Calculated properties

When germanium disulfide (P4$_2$/nmc, No. 137) is calculated with r2SCAN+D4, the computed smallest direct bandgap minus fundamental bandgap of an isolated layer is 0.21 eV, the monolayer ionization potential is 5.92 eV, the ΔE$_{vac}$ across an isolated layer is 0.00 eV, the computed ΔE$_g$ (free-standing 1L − bulk) is 0.37 eV and the net magnetic moment per unit area of a freestanding monolayer is 0 μB per nm².
We ran r2SCAN+rVV10 on ZrOTe (P4/nmm, No. 129) and found that its computed smallest direct bandgap minus fundamental bandgap of an isolated layer is 0.28 eV, its monolayer ionization potential is 5.50 eV, its ΔE$_{vac}$ across an isolated layer is 0.00 eV, its computed ΔE$_g$ (free-standing 1L − bulk) is 0.14 eV and its net magnetic moment per unit area of a freestanding monolayer is 0 μB per nm².
We ran r2SCAN+rVV10 on ZrTe4 (P21/m) and found that its computed smallest direct bandgap minus fundamental bandgap of an isolated layer is 0.03 eV, its monolayer ionization potential is 4.68 eV, its ΔE$_{vac}$ across an isolated layer is 0.00 eV, its computed ΔE$_g$ (free-standing 1L − bulk) is 0.18 eV and its net magnetic moment per unit area of a freestanding monolayer is 0 μB per nm².